formula, symmetry, case, theory, remark, DOS near EF (about ±0.2 eV) [states/eV per atom], ⟨vF⟩ [10⁵ m/s]
In₃Li, Pm3̄m, fixed In₃Ga cell, HSE, "doubtful: differences from other cells or methods may come from unequal k-meshes, smearings or other settings", 0.461, 10.28